Simulation summary

| Compound | Space group | System | Theory | Formation energy from the elements [eV atom⁻¹] |
|---|---|---|---|---|
| PbB2S4 | Cc | - | GGA-PBE | -0.46 |
| Re7B3 | P63mc | - | GGA-PBE | -0.22 |
| Co3FeS8 | R-3 | - | r2SCAN meta-GGA | -0.46 |
| CuTaS2 | Pnma | - | r2SCAN meta-GGA | -0.87 |
| HfTi2Nb4P | Cmcm | without spin polarization | r2SCAN meta-GGA | -0.44 |
| B19 VPt | Pmma | - | r2SCAN meta-GGA | -0.68 |
| NASICON-type V2(SO4)3 | - | - | r2SCAN meta-GGA | -1.81 |
| CoGaS3 | Cmc21 | - | r2SCAN+rVV10 | -0.59 |
| K5TlP2S | Imm2 | - | r2SCAN+rVV10 | -0.63 |
| OsSbSe | P21/c | - | r2SCAN+rVV10 | -0.25 |
| NaCaP | P-62m | - | r2SCAN meta-GGA | -0.97 |
| Ca6Lu3Ir | P63/mmc | - | r2SCAN meta-GGA | -0.17 |
| PaOsP | P-3m1 | - | r2SCAN meta-GGA | -0.92 |
| Mo3Ru | Pm-3n | - | r2SCAN meta-GGA | 0.06 |
| Li5Fe4MoO10 | C2/m | - | r2SCAN+U | -1.96 |
| Tl2Sn2S5 | R3 | - | r2SCAN meta-GGA | -0.45 |
| LaOI | P4/nmm | - | r2SCAN meta-GGA | -3.08 |
| IrTeBr | C2/m | - | r2SCAN+D4 | -0.31 |
| CaRh2Al2 | P-3m1 | - | GGA-PBE | -0.48 |
| MgZnTi2O6 | P-1 | - | r2SCAN meta-GGA | -2.95 |
| MnGaIr2O5F3 | Pmn21 | - | r2SCAN meta-GGA | -1.78 |
| NiMn2TeO6 | R3 | - | r2SCAN+U | -1.62 |
| C2SbH6Cl | P21/m | - | r2SCAN+rVV10 | -0.24 |
| LaPO | P21/m | - | r2SCAN meta-GGA | -2.51 |
| Ir5Cu4Zn | P4/n | - | GGA-PBE | 0.02 |
| WMoF6 | Pmna | - | r2SCAN+U | -2.63 |
| BiF5 | C2/c | - | r2SCAN+D4 | -1.96 |
| La3Ti4O12 | Amm2 | - | GGA-PBE | -3.25 |
| Ta5SnSi2 | I4/mcm | - | r2SCAN meta-GGA | -0.45 |
| AgUF6 | P42/m | - | GGA-PBEsol | -2.81 |
| MnZn2 | P6/mmm | - | GGA-PBE | 0.03 |
| MnTeO4 | I41md | - | PBE+U | -1.55 |